DFT results

We ran ωB97X-D3(BJ) on the gas-phase ligand-exchange reaction Mo(N(CH₃)₂)4 + Al(CH₃)₃ → Mo(N(CH₃)₂)3(CH₃) + Al(N(CH₃)₂)(CH₃)₂ and found that its d(Al–N) of the new bond in the second product is 1.78 Å, its MBO of the newly formed Al–N bond in product 2 is 1.14 and its q(Al) (Hirshfeld, second product) is 0.57 e.